* Ga6Te5Se, Sn_Ga (site 2 of 6) in a sheet, 1 of 18 replaced: r2SCAN (remark: doubtful) ΔE_sub 1.22 eV
* NiCN2 (nickel carbodiimide) (Cmcm, no. 63), P_N, 1 of 16 replaced: PBEsol ΔE_sub 1.33 eV
* ZrSnS2Te2 (P3m1, no. 156), Bi_Sn (next to 6 S), 1 of 8 replaced: HSE06+D3(BJ) ΔE_sub 0.54 eV
* RbGeBr2I (P21/m), Te substituting for I, 1 in 6: LDA (remark: doubtful: it includes the strain energy of another functional's geometry) ΔE_sub 2.00 eV
* K2WO3S (P-1, no. 2), P_S, 1 of 4 replaced: PBEsol ΔE_sub 2.91 eV
* Pb8STe7 (P-1, no. 2), Sb_Pb (site 2 of 4), 1 of 16 replaced: PBEsol ΔE_sub 1.16 eV
* Y2ScNiCu2Al3 (Amm2, no. 38), Pd_Cu, 1 of 8 replaced: r2SCAN ΔE_sub -1.28 eV
* Sc6Se2S3 (C2/m), Cl substituting for S (site 2 of 2), 1 in 9: LDA (remark: doubtful: it includes the strain energy of another functional's geometry) ΔE_sub 1.66 eV
* wolframite nickel tungstate, Sb_Ni, 1 of 4 replaced: r2SCAN (remark: not the ground state; doubtful) ΔE_sub 2.21 eV
* B11 TiAu (P4/nmm, no. 129), W_Au, 1 of 16 replaced: MACE-MPA-0 (machine-learned potential) ΔE_sub 2.01 eV
* LaNiBi (P63/mmc, no. 194), Cd_Bi, 1 of 12 replaced: HSE06 (remark: doubtful: it includes the strain energy of another functional's geometry) ΔE_sub 2.22 eV
* Cs3LaI6 (P42/m, no. 84), Rb_Cs (next to 2 Cs and 8 I), 1 of 12 replaced: PBEsol ΔE_sub 0.18 eV
* δ-FeAl3Si2 (Pbcn, no. 60), Sb_Si, 1 of 8 replaced: BLYP (remark: doubtful: it includes the strain energy of another functional's geometry) ΔE_sub 0.73 eV
* Y4ZnGa3 (Pmm2), Sn substituting for Ga (site 3 of 3), 1 in 12: HSE06 ΔE_sub -0.27 eV
* ZrCuGe (I4/mmm), Si substituting for Ge, 1 in 10: PET-MAD-S 1.6 (machine-learned potential) ΔE_sub -0.14 eV
* GaAlAsSb (Cm), Mg substituting for Ga (site 1 of 3), 1 in 9: HSE06 (remark: doubtful: it includes the strain energy of another functional's geometry) ΔE_sub 0.27 eV
* Ga2AlSb3 (Pmm2), Cd substituting for Ga (site 2 of 3), 1 in 8: N12 ΔE_sub 0.78 eV
* BaPd5 (P6/mmm), La substituting for Ba, 1 in 6: PET-OMat-S (machine-learned potential) ΔE_sub -1.57 eV
* C15 NbCr2 (Fd-3m), In substituting for Cr, 1 in 16: PBEsol ΔE_sub 1.10 eV
* TiCu2Al (Fm-3m, no. 225), W_Cu, 1 of 16 replaced: r2SCAN ΔE_sub 1.10 eV
* Ti2InN MAX phase, Ga_In, 1 of 8 replaced: r2SCAN+SOC ΔE_sub -0.31 eV
* SrScPt2In (I-4m2, no. 119), Nb_Sc, 1 of 5 replaced: HSE06 ΔE_sub 2.03 eV
* MoAl5 (P6322, no. 182), In_Al (site 2 of 3), 1 of 30 replaced: r2SCAN ΔE_sub 1.18 eV
* GeBi2Te4 (R-3m, no. 166), K_Bi, 1 of 8 replaced: r2SCAN+rVV10 ΔE_sub -0.11 eV
* Mn4CrO8 (C2/m, no. 12), Ni_Mn (site 2 of 3), 1 of 8 replaced: PBEsol (remark: not the ground state) ΔE_sub 1.84 eV
* Ti3Ni2Si4 (C2/m, no. 12), Co_Ni, 1 of 8 replaced: optPBE-vdW (remark: doubtful: it includes the strain energy of another functional's geometry) ΔE_sub 0.07 eV
* Ruddlesden–Popper Sr3Ti2O7 (I4/mmm, no. 139), Au_Ti, 1 of 8 replaced: optB88-vdW (remark: doubtful: it includes the strain energy of another functional's geometry) ΔE_sub 11.70 eV
* RhSi3As2 (P1, no. 1), Pd_Rh (site 2 of 2), 1 of 6 replaced: r2SCAN-L (remark: doubtful: it includes the strain energy of another functional's geometry) ΔE_sub 1.00 eV
* SrAlNbO5 (C2/c, no. 15), Ta_Nb, 1 of 4 replaced: HSE06 (remark: doubtful: it includes the strain energy of another functional's geometry) ΔE_sub -0.67 eV
* IrSnSe (P21/c, no. 14), P_Sn, 1 of 12 replaced: r2SCAN ΔE_sub 0.69 eV
* Sr2ZrPbO6 (P21/c, no. 14), Bi_Zr, 1 of 4 replaced: MACE-MPA-0 (machine-learned potential) ΔE_sub 7.06 eV
* LiCd2AlSe4 (I-4, no. 82), Ni_Al, 1 of 5 replaced: PET-OMat-S (machine-learned potential) ΔE_sub 3.01 eV